Simulation summary

[r²SCAN] PtRh3Ni (C2/m): 3d-projected electron count per Ni site in the occupied bands = 8.7, E_F-referenced center of mass of the occupied Ni 3d partial DOS = -2.12 eV, 4d-projected electron count per Rh site in the occupied bands = 8.2, E_F-referenced center of mass of the occupied Rh 4d partial DOS = -3.05 eV, 5d-projected electron count per Pt site in the occupied bands = 8.9, E_F-referenced center of mass of the occupied Pt 5d partial DOS = -3.90 eV
[r2SCAN+U] ZnNiF4 (Cmmm): maximum integrated spin magnetization within an atomic sphere = 1.75 μB